DFT results

compound & system & method & remark & quadrupole coupling C_Q of ¹⁷O [MHz] & field-gradient asymmetry η \\
\hline
non-crystalline InGaZnO$_4$ & O atom (bonded to 1 In, 1 Ga and 1 Zn; to 1 In, 1 Ga and 2 Zn without the defect; 3.20 Å from the defect) at interstitial H (charge -1; as a hydroxyl; nearest metals Ga at 2.5 Å, Ga at 2.5 Å, Zn at 2.6 Å, Zn at 3.0 Å and In at 3.3 Å) & r2SCAN & such values missed their lab check; a learned potential made the glass; it may ionize in a larger cell; metals trap two of the electrons, and in HSE06 such forms are almost never as stable as charge +1; includes a lasting rearrangement of the glass & 4.82 & 0.48 \\